DFT (r2SCAN) gives MgLa4Cu (space group P4/mmm, tetragonal) a heat of formation of 0.0 eV per atom.

DFT (LDA) predicts that Lu2SnCl2 (space group P-3m1, trigonal) has a heat of formation of -1.5 eV per atom.

hybrid DFT (HSE06) gives AuCu2InSn4 (space group P-3m1, trigonal) (remark: doubtful: it includes the strain energy of another functional's geometry) a heat of formation of 0.0 eV per atom.

rev-vdW-DF2 predicts that Zn2WMoN4 (space group P-6m2, hexagonal) (remark: doubtful: it includes the strain energy of another functional's geometry) has a heat of formation of -0.5 eV per atom.

SevenNet-0 (machine-learned potential) predicts that Na3SmBr6 (space group R-3, rhombohedral) has a heat of formation of -1.8 eV per atom.

SCAN+rVV10 predicts that SnSTe (space group Imma, orthorhombic) (remark: doubtful: it includes the strain energy of another functional's geometry) has a heat of formation of -0.2 eV per atom.

hybrid DFT (HSE06) predicts that Sc8AlInSe2S4 (space group C2/m, monoclinic) has a heat of formation of -1.5 eV per atom.

PET-OMat-S (machine-learned potential) predicts that CuFeSb (space group P4/nmm) has a heat of formation of 0.0 eV per atom.

DFT (PBEsol) gives TiNi3Si8 (space group R-3m, rhombohedral) a heat of formation of -0.4 eV per atom.

DFT (r2SCAN) predicts that Rb4In4PoTe3 (space group Cm, monoclinic) has a heat of formation of -0.8 eV per atom.

hybrid DFT (HSE06) predicts that Hf2TaCo4Ge2Si2 (space group Imm2, orthorhombic) (remark: doubtful: it includes the strain energy of another functional's geometry) has a heat of formation of -0.5 eV per atom.

WC gives Cs4IrO4 (space group C2/m, monoclinic) (remark: doubtful: it includes the strain energy of another functional's geometry) a heat of formation of -1.2 eV per atom.